Computed values

* N$_2$OZr$_2$ [No. 12], (010)-oriented surface, 8.5 Å thick layer: r2SCAN+D3(BJ)-ATM E$_{vac}$ − E$_{CBM}$ 2.99 eV
* Co$_3$MoW$_2$ [No. 25]: PET-OMat-S (machine-learned potential) shear modulus (VRH average) 75.06 GPa, Young's modulus E in the Hill approximation 204.7 GPa, Poisson's ratio ν$_H$ in the Hill approximation 0.363, aggregate compressional wave velocity V$_P$ 5.114 km/s, speed of sound (shear waves, polycrystal) 2.369 km/s, elastic-constant Debye temperature T$_D$ 335.7 K
* BaH4O2Br2 [C2/c], neutral H vacancy (site 1 of 2), 36-atom cell, from the pure elements: DFT-LDA (remark: doubtful: it includes the strain energy of another functional's geometry) E$_f$ 2.98 eV
* AsBi$_3$O$_3$S$_5$Sb$_3$ [No. 8], dopants far apart: r2SCAN+D3(BJ) (remark: doubtful: the cells may differ in a second way, such as a distortion that only some of them made, so their differences needn't come from the stated change) energy change ΔE on forming the pair from isolated defects 1.072 eV
* MoPt$_5$V$_4$ [No. 123], (110)-oriented surface, 5.7 Å thick layer: vdW-DF-C09 (remark: doubtful: it includes the strain energy of another functional's geometry) surface energy per unit area 3.32 J/m2
* Al$_2$As$_3$Ga$_2$Sb [No. 156]: r2SCAN+rVV10 calculated largest energy gap near the Fermi level 0.335 eV, calculated HOMO-LUMO energy gap ΔE$_{HL}$ 0.335 eV
* AgBr$_3$ [No. 166], (11-20)-oriented surface, 12.5 Å thick layer: HSE06 hybrid DFT calculated band gap E$_g$ 1.46 eV
* Pb$_4$Se$_3$Sn$_2$Te$_3$ [No. 12]: OFR2 (remark: doubtful: the gap is so narrow that the bands may be inverted) electron band mass 0.13 m_e
* GeSnTe$_3$, point defect In$_{Ge}$ in a sheet, 1 out of 6: DFT (PBEsol) workfunction 4.83 eV
* GeMn$_2$ [No. 194]: PBEsol+DMFT max. long-lived d moment (PM state) 3.255 μ_B, largest instantaneous d-electron local moment 3.473 μ_B
* FeGeYb [No. 12], (010)-oriented surface, 4.1 Å thick layer: PBEsol+SOC (remark: 4f moments left out) density of states N(E) averaged over approximately E$_F$ ± 0.2 eV 1.187 states/eV per atom, maximum local spin moment 1.759 μ_B, maximum absolute m$_{orb}$ over all atomic sites 0.076 μ_B
* Pd$_2$Te$_3$ [No. 148], neutral point defect V$_{Pd}$ (8-fold site), 40-site supercell: r2SCAN meta-GGA average displacement of first-nearest-neighbor atoms away from the defect site -0.069 angstrom, greatest distance moved by any host atom 0.172 angstrom
* C$_2$OTi$_3$ [No. 12], neutral point defect V$_{Ti}$ (site 2 of 2), 36-site supercell: r2SCAN meta-GGA density of states N(E) averaged over approximately E$_F$ ± 0.4 eV 0.286 states/eV per atom
* GaAl2BP4 [P3m1], Si substituting for B, 1 in 4: r2SCAN meta-GGA unit cell dimension a 3.746 angstrom, lattice constant c 12.31 angstrom, average nearest-neighbor distance at the 4-coordinate dopant site 2.409 angstrom, relative change in volume per atom 2.508 %
* Al$_3$Cu$_4$GaY$_2$ [No. 115]: DFT (PBEsol) density of states N(E) averaged over approximately E$_F$ ± 0.4 eV 0.490 states/eV per atom
* Mg$_2$SrZn$_2$ [No. 139]: HSE06 hybrid DFT (remark: doubtful: it includes the strain energy of another functional's geometry) heat of formation -0.15 eV atom⁻¹
* Mo$_2$NbV$_5$ [No. 139], neutral point defect v$_{Nb}$, 32-atom supercell, elemental reference states: optB88-vdW (remark: doubtful: it includes the strain energy of another functional's geometry) E$_f$ 2.44 eV
* CsK2RhO2 [I4/mmm], neutral K-on-Cs antisite, 30-atom cell: DFT (PBEsol) cell spin magnetic moment 10 μ_B, maximum local spin moment 1.091 μ_B
* In7P6As [Imm2], Ge substituting for P (site 3 of 3), 1 in 12: DFT (PBEsol) substitution energy 1.36 eV
* Au$_2$CaCuIn$_3$Y$_2$ [No. 38], (110)-oriented surface, 7.1 Å thick layer: DFT-LDA (remark: doubtful: it includes the strain energy of another functional's geometry) surface energy per unit area 1.46 J/m2
* CrMnNi$_4$ [No. 38]: MACE-MPA-0 (machine-learned potential) volume per atom 11.2 Å³/atom
* AgIn$_4$ [No. 139], (110)-oriented surface, 4.6 Å thick layer: DFT (PBEsol) surface energy per unit area 0.59 J/m2
* LaAuO3 [P21/m], (100) surface, 3.8 Å film: r2SCAN meta-GGA E$_{vac}$ − E$_{CBM}$ 2.26 eV
* Co$_3$IrNi [No. 160], (11-20)-oriented surface, 6.4 Å thick layer: BEEF-vdW (remark: doubtful: it includes the strain energy of another functional's geometry) surface energy per unit area 2.34 J/m2